Simulation summary

- HfZrMoIr (F4̄3m), (110) facet, 4.6 Å thick film: DFT-LDA work function 4.02 eV
- NpAs (Fm-3m), (001) surface, 8.6 Å film: r²SCAN work function 3.55 eV
- Ga₂BAs₃ (I4̄m2), (100) facet, 7.5 Å thick film: GGA-PBEsol (remark: doubtful) work function 4.69 eV
- VRh (P4/mmm), (110) facet, 9.5 Å thick film: vdW-DF work function 4.25 eV